Calculated properties

Q: What does r²SCAN, with independent particles give for MnReV2 in P4/mmm?
A: The imaginary part of the film's refractive index at 365 nm is 3.50 and the film refractive index at 365 nm is 3.82.

Q: What does r²SCAN+D4, with independent particles give for C49 HfSi2 in Cmcm?
A: The imaginary part of the film's refractive index at 365 nm is 2.82 and the film refractive index at 365 nm is 3.43.

Task: estimate the r²SCAN, with independent particles result for SrGe3Si4 in P-3m1.
Answer: imaginary part of the film's refractive index at 365 nm 2.42 and film refractive index at 365 nm 4.29

Q: What does r²SCAN with the gap of HSE06, with independent particles give for IrNiFe2TaTi3As4 in Pmm2?
A: The imaginary part of the film's refractive index at 365 nm is 2.89 and the film refractive index at 365 nm is 4.24.

Task: estimate the r²SCAN with the gap of HSE06, with independent particles result for Y2TaIr2PtSb3 in I-4m2.
Answer: imaginary part of the film's refractive index at 365 nm 2.82 and film refractive index at 365 nm 3.61

Q: What does r²SCAN+rVV10 with the gap of HSE06, with independent particles give for 2H-MoS2 in P63/mmc?
A: The imaginary part of the film's refractive index at 365 nm is 2.31 and the film refractive index at 365 nm is 3.91.